Within r²SCAN, an O atom (bonded to 3 Ga at 1.89 to 1.91 Å) in amorphous In-Ga-Zn oxide (In:Ga:Zn = 1:1:2) (defect-free, quenched sample 2) (remark: such values missed their lab check; a learned potential made the glass) is found to have a quadrupole coupling C_Q of ¹⁷O of 5.55 MHz and a field-gradient asymmetry η of 0.22.
An In atom (bonded to 6 O; 2.85 Å from the defect) at interstitial H (charge -1; as H on metal; nearest metals In at 1.8 Å, In at 2.0 Å, In at 2.9 Å, In at 2.9 Å and In at 3.0 Å) in amorphous In-Zn mixed oxide with a molar In-to-Zn ratio of 1:1 was studied in LAK on r²SCAN geometries (remark: such values missed their lab check, which had only other elements; a learned potential made the glass; usually not the lowest form at this charge), where its quadrupole coupling C_Q of ¹¹⁵In equals 252 MHz.
Within HSE06 on r²SCAN+rVV10 geometries, monoclinic (P21/c) HfO2 with Yb on 12.5% of the cation sites and compensating vacancies on 3.12% of the O sites (stress-free, one quasi-random Hf28Yb4O62 cell) (remark: not checked against measurements; 4f levels left out) is found to have a theoretical band gap (counting any defect levels) of 5.21 eV.
The band of the Si-O stretch of OH bonded to Si (mixed with the motion of the slab's own bonds; one mode per cell) at the reacting site after the step O-H* + SiPh(OMe)3 → O-SiPh(OMe)2* + MeOH on amorphous SiO$_2$ with a surface OH density of 4.1 nm⁻² (cell area 1.5 nm²) was studied in r²SCAN+rVV10 (remark: one small patch, and a learned potential made the glass; the product may have lower forms), where its mean length of the stretching bonds equals 1.607 Å, its Cartesian force constant between the bond's two atoms (along the bond) equals 29.8 eV/Å² and its share of the named motion in the band equals 69 %.
Within r²SCAN+rVV10, the reaction Si-N + H2O → Si-OH + H-N of one molecule with one Si-N bond in amorphous Si$_{28}$B$_{24}$N$_{54}$C$_8$H$_{10}$ cell representing SiBCN with 8 at.% H (for one 1.74 Å Si–N linkage taken as typical, its attacked Si having 4 bonds to N and its outgoing N having 1 to B and 2 to Si, at 116° and 121° to the linkage) (remark: the glass is a bond-switching model; other bonds change too; this glass's gap and easiest reactions may be those of defects; the attacked bond doesn't fully break) is found to have a zero-point correction to the transition-state energy (relative to the free gas and the empty glass) of -0.01 eV and a zero-point correction to the reaction energy (from the free gas and the empty glass) of 0.13 eV.
An ordered monolayer of the thiol C12H26S (R-SH → RS* + ½ H2, R = dodecyl) on Cu(111) (clean surface) (coverage 4.55 molecules nm⁻², 1 per surface cell) was studied in optB88-vdW on rev-vdW-DF2 geometries (remark: not checked against measurements; without the metal adatoms that real thiolates bind), where its reaction energy per molecule (from the uncoated surface and the gas, negative if favourable) equals -2.45 eV.
the aqueous cleavage of the Ge-Ge bond of GeF3-GeH3 (a cluster model of germanium) by OH⁻ (3 further explicit waters, etchant at 1 mol/L, associative path) was studied in LC-ωPBE-D3(BJ)/SMD//B3LYP-D4 (remark: this method missed its lab check; no saddle was found, so a constrained structure stands in for it), where its Gibbs energy of the first transition state relative to the separated reactants (Ge-O forms and H transfer, 25 °C) equals 38.6 kJ/mol.
the gas-phase dissociative ionization e⁻ + Nb(OEt) → Nb⁺ + OEt + 2 e⁻ was studied in B2GP-PLYP-D3(BJ)//ωB97X-D3(BJ) (remark: not checked against measurements; an atom's spin-orbit lowering may be too small; a structure keeps a stray imaginary mode), where its thermochemical threshold energy at 0 K equals 10.99 eV.
the step with initial state cyclo[C(C(CH)(CH$_3$))CHCHC(CH$_3$)CHCH]* and final state cyclo[C(C(C)(CH$_3$))CHCHC(CH$_3$)CHCH]* + H* on Ru (0001) was studied in harmonic transition-state theory on rev-vdW-DF2 (remark: this method missed its lab check on barriers), where its log10 of the forward rate constant in s⁻¹ (200 °C) equals 10.3, its log10 of the forward rate constant in s⁻¹ (300 °C) equals 10.9, its log10 of the forward rate constant in s⁻¹ (400 °C) equals 11.2 and its log10 of the backward rate constant in s⁻¹ (300 °C, per site at unit coverages) equals 8.0.
Ca-Hf co-doped wurtzite AlN with 8.33% Ca and 8.33% Hf on the cation sites ((0001) thin film under -1% biaxial strain, one quasirandom Al$_{40}$Ca$_4$Hf$_4$N$_{48}$ supercell) was studied in r²SCAN+rVV10, where its effective coordination number of N equals 3.7 and its mean bond length of N equals 1.908 Å.
The reaction Si-N + HF → Si-F + H-N of one molecule with one Si-N bond in amorphous SiCN:H dielectric whose H atomic fraction is 21% (represented by Si$_{46}$N$_{32}$C$_{26}$H$_{28}$) (cleavage of one 1.81 Å bond selected for a low-lying TS, attacked Si coordinated to 2 N and 2 C, departing N to 3 Si at 95° and 130° relative to the cleaved bond) was studied in r²SCAN+rVV10 (remark: not checked against measurements; the glass is a bond-switching model; this glass's gap and easiest reactions may be those of defects), where its energy of the molecule beside the bond before it reacts (relative to the free gas and the empty glass) equals -0.30 eV.
Within ωB97M-V//ωB97X-D3(BJ), removal of one neutral bromine atom from gaseous AlBrI⁻ to leave AlI⁻ (remark: not checked against measurements) is found to have a dissociation energy at 0 K of 4.54 eV.
*BH$_2$ → *BH + *H over Mo(111) was studied in rev-vdW-DF2 (remark: this method missed its lab check), where its activation barrier from the adsorbed reactant equals 0.47 eV.
An O vacancy (charge +1; the missing O was bonded to 3 Ga; nearest metals Ga at 1.6 Å, Ga at 2.3 Å, Ga at 2.5 Å, Ga at 2.9 Å and Ga at 3.3 Å) in amorphous Ga-Zn mixed oxide with a molar Ga-to-Zn ratio of 5:1 was studied in LAK on r²SCAN geometries (remark: not checked against measurements; a learned potential made the glass; it may ionize in a larger cell; this form is never the stable one in HSE06), where its standard deviation of the whole ESR pattern from In, Ga and H hyperfine splittings equals 123.3 mT, its standard deviation of the whole ESR pattern from In, Ga and H hyperfine splittings (without the nucleus that adds most) equals 8.0 mT and its participation ratio of the spin (as a share of a cell of about 170 atoms) equals 0.027.
BO on the Co/Si-terminated (100) surface of CoSi was studied in RPBE//rev-vdW-DF2 (remark: the same calculation in rev-vdW-DF2 missed its lab check), where its formation energy (against BH3(g), H2O(g) and H2(g)) equals -1.24 eV.
Within LAK on r²SCAN geometries, an O atom (bonded to 4 Zn; 3.19 Å from the defect) at interstitial H (charge -1; as H on metal; nearest metals Zn at 1.6 Å, Zn at 1.7 Å, Zn at 2.7 Å, Zn at 2.7 Å and Zn at 2.8 Å) in amorphous In-Zn mixed oxide with a molar In-to-Zn ratio of 1:5 (remark: such values missed their lab check; a learned potential made the glass; usually not the lowest form at this charge; the sign means little, as η is near 1) is found to have a quadrupole coupling C_Q of ¹⁷O of -3.02 MHz.
Within rev-vdW-DF2, Pt in place of one Al atom 2.2 Å below the Al/Ir-terminated IrAl(110) surface is found to have a height of Pt above the clean surface's top atoms of -2.20 Å, a displacement of Pt from the lattice site of 0.04 Å, a distance from Pt to the nearest Ir of 2.59 Å, a distance from Pt to the nearest Al of 2.99 Å, a Bader charge of Pt of -0.34 e and a largest displacement of a host atom of 0.13 Å.
Within rev-vdW-DF2 with HSE06 band edges, C on Mg's site in MgO (space group Fm-3m) (with the pure elements as reservoirs) (remark: not checked against measurements) is found to have a formation energy with Fermi level in mid gap of 8.99 eV and a most stable charge with Fermi level in mid gap of 1 e.
Within optB88-vdW//r²SCAN+rVV10, the reaction HfCl4 → HfCl3* + Cl* at a full inhibitor layer of (dimethylamino)trimethylsilane (bound by SiMe3(NMe2) → SiC4H12N* + CH3*; 0.9 per nm²) on bare a-Al$_2$O$_3$ (1.11 nm² supercell) (remark: not checked against measurements; in the adsorbed product the ligand only bridges to the surface; one patch of a glass that a learned potential made) is found to have a reaction energy (from the separated reactants to the adsorbed products) of -1.81 eV.
An O atom (bonded to 2 In, 1 Ga and 1 Zn; to 1 In, 1 Ga and 1 Zn without the defect; 3.49 Å from the defect) at interstitial H (charge +1; as a hydroxyl; nearest metals Zn at 2.5 Å, Zn at 2.7 Å, Ga at 2.8 Å, In at 2.8 Å and In at 2.9 Å) in amorphous In-Ga-Zn oxide (In:Ga:Zn = 2:2:1) was studied in r²SCAN (remark: not checked against measurements; a learned potential made the glass; without the cell's charged background, about 0.2 eV higher per unit of positive charge; with the core hole its sign may differ), where its initial-state O 1s binding-energy shift (relative to its element's mean in the defect-free film) equals 0.37 eV and its initial-state O 1s binding-energy shift (relative to the same atom without the defect) equals 0.31 eV.
Within TASK, an extra hydrogen atom in an interstitial position near the Al$_2$O$_3$/SiC(0001) boundary (4H polytype) (3.7 Å into the amorphous Al2O3 from interface 1, the Si face, (0001), of 4H-SiC against Al2O3, bonded to 1 O at charge +1, bonded to 2 Al at charge -1) (remark: one site in one model; shallow levels aren't counted; its depth differs with its charge) is found to have a stable charge with the Fermi level at the VBM of 4H-SiC of 1 e and a stable charge with the Fermi level at the CBM of 4H-SiC of -1 e.
Within HISS, an O vacancy near the interface of SiO$_2$ deposited on the polar faces of GaN (1.2 Å into the amorphous SiO2 from interface 1, the Ga face, (0001), of GaN against SiO2, at a site bonded to 1 Ga + 1 Si, Fermi level at the VBM of GaN, against O2 molecules) (remark: one site in one model; not checked against measurements) is found to have a formation energy (charge +2) of -0.31 eV, a formation energy (charge +1) of 2.76 eV and a formation energy (charge 0) of 5.48 eV.
An O atom (neighbours Ga at 1.82 Å (which has 4 O), Ga at 1.87 Å (3 O), In at 2.24 Å (6 O); 3.09 Å from the defect) at an O vacancy (charge +1; the missing O was bonded to 2 Ga and 1 Zn; nearest metals Zn at 1.8 Å, Ga at 1.8 Å, Ga at 2.8 Å, Ga at 3.7 Å and In at 3.9 Å) in InGaZnO$_4$ (amorphous, low density, 5.24 g/cm³) was studied in HSE06 on r²SCAN geometries (remark: a learned potential made the glass; this form is never the stable one in HSE06), where its net s spin on the atom (in its PAW sphere) equals 0.006 electrons and its net p spin on the atom (in its PAW sphere) equals 0.054 electrons.
Within rev-vdW-DF2, dissociation of adsorbed CH$_3$CH(CH$_3$)O into adsorbed CH$_3$C(CH$_3$)O and an adsorbed H atom on Al-terminated γ-TiAl(110) is found to have a C-H distance in the transition state (breaking bond) of 1.59 Å, a magnitude of the transition state's imaginary frequency (rigid slab) of 1064 cm-1, a net Bader charge on the adsorbate in the transition state of -1.64 e and a zero-point correction to the forward barrier of -0.18 eV.
Within r²SCAN, an ordered substitutional alloy with Ga occupying 1/8 of the In sites in indium monophosphide (space group F-43m) (neutral In$_7$GaP$_8$ supercell, space group F-43m, (111)[11-2] shear, all other stress components relaxed) is found to have a volume change (at 42% shear strain) of -6.1 %.
Within a collision-limit estimate on PBE0-D3(BJ), the gas-phase reaction Hf(NMe2)(OiPr)3 → Hf(OiPr)3 + NMe2 (remark: not checked against measurements) is found to have a log10 of an upper bound on the high-pressure rate constant in s⁻¹ (200 °C) of -19.5, a log10 of an upper bound on the high-pressure rate constant in s⁻¹ (300 °C) of -12.5 and a log10 of an upper bound on the high-pressure rate constant in s⁻¹ (400 °C) of -7.6.
The reaction [C5H13O2Si]* + Ru(tmm)(CO)3 → [C5H13O2Si]Ru(tmm)(CO)2* + CO (Ru(tmm)(CO)3 = tricarbonyl(trimethylenemethane)ruthenium) at a full inhibitor layer of trimethoxy(propyl)silane (bound by Si(nPr)(OMe)3 + H* → SiC5H13O2* + CH4O; 2.3 per nm²) on hydroxylated (-111) surface of monoclinic ZrO$_2$, with 4.5 bridging OH groups per nm² (1.33 nm² surface unit cell, gas-phase pressure of 10 Pa) was studied in transition-state theory on ωB97M-V//r²SCAN+rVV10 (remark: not checked against measurements; from a constrained structure, not a true saddle; the final products' energy is unknown; with estimated vibrations), where its log10 of the net rate per site in s⁻¹, ignoring competing reactions (150 °C) equals -46.1, its log10 of the net rate per site in s⁻¹, ignoring competing reactions (250 °C) equals -37.3 and its log10 of the net rate per site in s⁻¹, ignoring competing reactions (350 °C) equals -31.4.
tmm adsorbed on Si-terminated tetragonal WSi2(112) (tmm: trimethylenemethane) was studied in r²SCAN+rVV10//rev-vdW-DF2 (remark: the same calculation in rev-vdW-DF2 missed its lab check), where its formation energy (against CH4(g) and H2(g)) equals 2.95 eV.
Within r²SCAN, InAs (F-43m) at a substitutional Ge doping level of 2.8×10²⁰ cm⁻³ (As-site dopant fraction x = 1.56%) (periodic impurity array (q = 0), undoped r2SCAN+rVV10 latt. params., w/o SOC) (remark: the same calculation in HSE06 missed its lab check) is found to have a theoretical change in the band gap (undoped host with as many holes in jellium) of 0.005 eV, a rise of the absorption edge (undoped host with as many holes in jellium) of 0.252 eV, an optical effective mass (undoped host with as many holes in jellium) of 0.470 m_e and a unscreened plasma energy (undoped host with as many holes in jellium) of 0.903 eV.
the gas-phase protolysis Ga(CH3)3 + HI → Ga(CH3)2I + CH4 was studied in ωB97X-D3(BJ), where its activation entropy at 298 K and 1 bar (from separated reactants, singlet path) equals -144.2 J/(mol K) and its zero-point contribution to the activation enthalpy (from separated reactants, singlet path) equals 3.4 kJ/mol.
Within PBEsol, antisite disorder in Pd2Si (space group P-62m) (long-range order parameter 0.76, where 1 is ordered and 0 random) (remark: the lattice partly rebuilt itself on relaxing; a cell changed shape, which a film might not allow; not fully relaxed) is found to have a shortest distance from Si to the nearest Si of 2.34 Å, a shortest distance from Si to the nearest Pd of 2.23 Å and a shortest distance from Pd to the nearest Pd of 2.56 Å.
An In atom (bonded to 6 O; 3.61 Å from the defect) at interstitial H (charge -1; as H on metal; nearest metals In at 1.8 Å, Ga at 1.8 Å, In at 3.1 Å, Ga at 3.1 Å and In at 3.4 Å) in amorphous In-Ga-Zn oxide (In:Ga:Zn = 3:1:1) was studied in r²SCAN (remark: not checked against measurements; a learned potential made the glass; usually not the lowest form at this charge; without the cell's charged background, about 0.2 eV higher per unit of positive charge; with the core hole its sign may differ), where its initial-state In 1s binding-energy shift (relative to its element's mean in the defect-free film) equals -0.69 eV and its initial-state In 1s binding-energy shift (relative to the same atom without the defect) equals -0.32 eV.